DFT results

compound	case	theory	d_min(Mo–Mo) [Å]	maximum bond distance r_max(Mo–Mo) [Å]	Mo–S bond length to the adsorbate [Å]
bare Mo(110)	surface Mo atom (bonded to 10 Mo, and to S of the adsorbate; level with the adsorbate-free surface's top heavy atom; one of 4 alike) beside adsorbed atomic S, coverage 0.89 per nm²	r²SCAN+rVV10	2.65	3.34	2.39